crystal, case, functional, remark, initial-state ΔBE(In 3d) vs. defect-free crystal (single atom at r = 2.4 Å from defect center) [eV], initial-state ΔBE(Ga 2p) vs. defect-free crystal (single atom at r = 3.0 Å from defect center) [eV], initial-state ΔBE(Ga 2p) vs. defect-free crystal (single atom at r = 3.6 Å from defect center) [eV], initial-state ΔBE(Ga 2p) vs. defect-free crystal (single atom at r = 4.3 Å from defect center) [eV], initial-state ΔBE(In 3d) vs. defect-free crystal (single atom at r = 4.4 Å from defect center) [eV], initial-state ΔBE(Ga 2p) vs. defect-free crystal (single atom at r = 4.4 Å from defect center) [eV]
CuAu-type GaInAs2, "Sn(In)–V(As), alternating In and Ga (001) planes (real alloy largely random), charge state 0", r²SCAN, "such values missed their lab check, which had only other elements; one k-point can split like atoms by about 0.3 eV", 0.41, -0.06, 0.52, -0.08, 0.06, -0.10